First-principles data

rev-vdW-DF2 gives the reaction CH2NCCH* → CHCNCH* + H* on Ru(10-11) (remark: not checked against measurements) a reaction energy E_rxn, non-interacting separate adsorbates of 0.11 eV.
r2SCAN+rVV10//rev-vdW-DF2 predicts that the AlH(CH₃)₂Br* + TaBr₄* → Ta(CH₃)Br₄* + AlH(CH₃)Br* step on the (110) surface of Al₃Ta with Al termination (remark: this method puts whole depositions too far uphill) has a reaction energy E_rxn, non-interacting separate adsorbates of 0.30 eV.
r2SCAN on r2SCAN+rVV10 geometries predicts that the reaction Si-F + H2 → Si-H + HF of one molecule with one Si-F bond in fluorinated silicate glass (SiOF) containing 7 at.% F (Si₃₆F₈O₆₈ cell) (averaged over 3 representative bonds) (remark: the same calculation in r2SCAN+rVV10 missed its lab check on reaction energies; the glass is a bond-switching model) has a net reaction energy (zero at infinitely separated molecule and glass, byproduct evolved as free gas, exothermic negative) of 1.45 eV.
RPBE//rev-vdW-DF2 gives the reaction CH2CH* → CH2* + CH* on Mo(321) (remark: not checked against measurements) a reaction energy E_rxn, non-interacting separate adsorbates of -0.20 eV.
RPBE//rev-vdW-DF2 predicts that the reaction NiCl2* + SiH3* → NiCl* + SiH3Cl* on Ni-terminated δ-Ni2Si(100) (axes b < a < c) (remark: this method puts whole depositions too far uphill) has a reaction energy E_rxn, non-interacting separate adsorbates of 0.31 eV.
HSE06-D3(BJ)//r2SCAN+rVV10 predicts that the reaction Cl* + H* → HCl(g) (recombinative desorption) at the two atoms of the upper terrace's last dimer (Si-Cl and Si-H) on otherwise bare Si(001)-2×1 surface with rebonded SB-type steps (slab model with a 4.73 nm² lateral cell) (remark: not checked against measurements; a structure isn't fully relaxed; its electronic state is in doubt; the steps were kept buckled, though a level form with spins is lower in some methods) has a reaction energy with products still adsorbed of 2.66 eV.
optB88-vdW//rev-vdW-DF2 predicts that the reaction cyclo[CH(SiH3)CHCHCHCH]* → (Cp)* + SiH3* on Si-terminated TiSi(210) (axes b < c < a) (remark: not checked against measurements) has a reaction energy E_rxn, non-interacting separate adsorbates of -0.63 eV.
rev-vdW-DF2//r2SCAN+rVV10 predicts that the reaction Mo(C6H6)2 → Mo(C6H6)* + C6H6 on OH-covered Cu₂O(100) (5.6 bridging OH per nm²), a model for native Cu oxide (1.43 nm² of surface per supercell) (remark: not checked against measurements; a structure isn't fully relaxed) has a ΔE_rxn (separated reactants → separated products) of 0.34 eV and a reaction energy between isolated reactants and isolated products, surface annealed of 0.09 eV.
r2SCAN+rVV10 gives the reaction O-H* + Mo(cht)(CO)3 → O-Mo(CO)3(cht·H)* (Mo(cht)(CO)3 = tricarbonyl(cycloheptatriene)molybdenum) at a full inhibitor layer of bis(dimethylamino)dimethylsilane (bound by SiMe2(NMe2)2 + H* → SiC4H12N* + C2H7N; 2.1 per nm²), less one molecule per cell, on amorphous SiO₂ surface with an OH density of 4.1 nm⁻² (1.45 nm² of surface per supercell) (remark: not checked against measurements; one patch of a glass that a learned potential made; the reference layer relaxed to a lower form; the slab has a lower form) a reaction energy from the separated reactants to the adsorbed products of -0.19 eV.
optB88-vdW//rev-vdW-DF2 predicts that the reaction Hf(N(CH3)2)2(NH2)* → Hf(N(CH3)2)2* + NH2* on Hf/N-terminated HfN(100) (remark: this method puts whole depositions too far uphill; the program warned about an electronic state) has a reaction energy E_rxn, non-interacting separate adsorbates of 0.26 eV.
rev-vdW-DF2//r2SCAN+rVV10 gives the reaction Hf(NMe2)4 → HfC8H24N4(H)* (in which the surface's O-H bond parts, with what it took from the surface in brackets; Hf(NMe2)4 = tetrakis(dimethylamido)hafnium) at a full inhibitor layer of methoxytrimethylsilane (bound by SiMe3(OMe) + H* → SiC3H9* + CH4O; 2.5 per nm²) on amorphous HfO₂ surface with an OH density of 6.7 nm⁻² (1.19 nm² of surface per supercell) (remark: not checked against measurements; a product has no bond to the surface, and might desorb; one patch of a glass that a learned potential made) a reaction energy from the separated reactants to the adsorbed products of -0.58 eV.
rev-vdW-DF2 gives the reaction AlH(CH3)2* → AlH(CH3)* + CH3* on Al-terminated θ-CuAl2(001) precovered with 2.2 acac per nm² (1.83 nm² cell, acac: acetylacetonate) (remark: this method puts whole depositions too far uphill; the surface itself rearranges; the layer rearranges into a lower form than its reference; the layer rearranges into a higher form than its reference, and a lower one may exist; the layer has a lower arrangement that the search missed) a reaction energy E_rxn, non-interacting separate adsorbates of -0.36 eV.
optB88-vdW//rev-vdW-DF2 gives the reaction Nb(cyclo[CCHCHCHCH])(Cp)* → Nb(Cp)* + cyclo[CCHCHCHCH]* on Si-terminated NbSi2(10-12) (remark: this method puts whole depositions too far uphill; the surface itself rearranges) a reaction energy E_rxn, non-interacting separate adsorbates of -0.70 eV.
RPBE//rev-vdW-DF2 predicts that the reaction cyclo[C(CH2CH3)CH2CH2CHCH]* → EtCpH* + H* on Co/Si-terminated CoSi2(110) (EtCpH: 1-ethylcyclopentadiene) (remark: not checked against measurements) has a reaction energy E_rxn, non-interacting separate adsorbates of 0.43 eV.
r2SCAN+rVV10//rev-vdW-DF2 gives the splitting of adsorbed O₂ into 2 adsorbed oxygen atoms on the rhodium (111) surface carrying 3.0 CH₂CHCH₂ species per square nanometer (slab area 1.01 × 10⁻¹⁴ cm² per cell) (remark: not checked against measurements; the slab's lower magnetic state isn't used) a reaction energy E_rxn, non-interacting separate adsorbates of -2.74 eV.
rev-vdW-DF2 gives the elementary step BF(ads) + H(ads) → HF(ads) + B(ads) on Ir(211) (remark: not checked against measurements) a reaction energy E_rxn, non-interacting separate adsorbates of 1.80 eV.
optB88-vdW//rev-vdW-DF2 gives the reaction Ta((CH3)3CN)(CH3NCH2)(N(CH3)2)2* → Ta((CH3)3CN)(N(CH3)2)2* + CH3NCH2* on N-terminated ε-TaN(10-11) (remark: this method puts whole depositions too far uphill) a reaction energy E_rxn, non-interacting separate adsorbates of -2.13 eV.
r2SCAN+rVV10//rev-vdW-DF2 gives the reaction Ru(OH)* + H* → Ru* + H2O* on Al-terminated RuAl(100) (remark: this method puts whole depositions too far uphill) a reaction energy E_rxn, non-interacting separate adsorbates of 0.31 eV.
rev-vdW-DF2//r2SCAN+rVV10 gives the reaction [C4H10N]* + MoO2Cl2 → Cl* + [C4H10N]MoO2Cl* at a full inhibitor layer of butylamine (bound by BuNH2 + OH* → C4H10N* + H2O; 3.6 per nm²), less one molecule per cell, on amorphous Al₂O₃ surface with an OH density of 7.2 nm⁻² (1.11 nm² of surface per supercell) (remark: not checked against measurements; one patch of a glass that a learned potential made; other bonds change too; the slab has a lower form) a reaction energy from the separated reactants to the adsorbed products of -1.57 eV and a ΔE_rxn (separated reactants → separated products) of 0.27 eV.
optB88-vdW//r2SCAN+rVV10 gives the reaction Ru(EtCp)2 → C14H17Ru* + H* (by C-H scission; Ru(EtCp)2 = bis(ethylcyclopentadienyl)ruthenium) on Cu(111) (clean surface) (0.88 nm² of surface per supercell) (remark: not checked against measurements) a reaction energy from the separated reactants to the adsorbed products of -0.62 eV.
RPBE//rev-vdW-DF2 gives on Co(0001), the step Co(cyclo-CCHCHCHCH)(a) → Co(a) + cyclo-CCHCHCHCH(a) (remark: this method puts whole depositions too far uphill) a reaction energy E_rxn, non-interacting separate adsorbates of 0.57 eV.
rev-vdW-DF2//r2SCAN+rVV10 gives the reaction Ru(acac)2(CO)2 → Ru(acac)(CO)2* + acac* (Ru(acac)2(CO)2 = bis(acetylacetonato)dicarbonylruthenium) on amorphous Ta₂O₅ surface with an OH density of 4.7 nm⁻² (1.27 nm² of surface per supercell) (remark: not checked against measurements; one patch of a glass that a learned potential made; the slab has a lower form) an adsorbed-product state energy with respect to the isolated reactants (with annealing of the surface) of -0.08 eV.
RPBE//rev-vdW-DF2 gives the surface reaction MoO(NH₃)(OH)(ads) → MoO(H₂O)(NH₂)(ads) on Mo/N-terminated β-Mo₂N(001) (remark: this method puts whole depositions too far uphill) a reaction energy E_rxn, non-interacting separate adsorbates of 0.47 eV.
r2SCAN+rVV10//rev-vdW-DF2 gives CH₂NH₂(ads) → CH₂NH(ads) + H(ads) on Si-terminated RhSi(011) (MnP type, axes b < a < c) (remark: not checked against measurements) a reaction energy E_rxn, non-interacting separate adsorbates of 0.19 eV.